{"compound": "CuInP2S6-type monolayer of CuGaP2S6 in its polar form", "system": "the polar form is taken with its dipole pointing up, doped by two symmetric gates, carriers at 300 K, atoms held fixed, steps are vacuum above minus below, each extrapolated to the plane midway between the outermost atoms", "method": "DFT (LDA)", "remark": "not checked against measurements", "electrostatic potential jump at a sheet hole density of 10×10¹³ cm⁻² [mV]": 453.0, "electrostatic potential jump at a sheet hole density of 3×10¹³ cm⁻² [mV]": 444.6, "electrostatic potential jump at a sheet hole density of 1×10¹³ cm⁻² [mV]": 439.3, "built-in potential step without free carriers [mV]": 434.3, "electrostatic potential step Δφ at a 2D electron density of 1×10¹³ cm⁻² [mV]": 425.2, "electrostatic potential step Δφ at a 2D electron density of 3×10¹³ cm⁻² [mV]": 407.8}
{"compound": "CuInP2S6-type monolayer of CuBiP2S6 in its polar form", "system": "the polar form is taken with its dipole pointing up, doped by two symmetric gates, carriers at 300 K, atoms held fixed, steps are vacuum above minus below, each extrapolated to the plane midway between the outermost atoms", "method": "DFT (LDA)", "remark": "not checked against measurements", "electrostatic potential jump at a sheet hole density of 10×10¹³ cm⁻² [mV]": 281.2, "electrostatic potential jump at a sheet hole density of 3×10¹³ cm⁻² [mV]": 273.1, "electrostatic potential jump at a sheet hole density of 1×10¹³ cm⁻² [mV]": 269.4, "built-in potential step without free carriers [mV]": 267.1, "electrostatic potential step Δφ at a 2D electron density of 1×10¹³ cm⁻² [mV]": 271.2, "electrostatic potential step Δφ at a 2D electron density of 3×10¹³ cm⁻² [mV]": 278.7}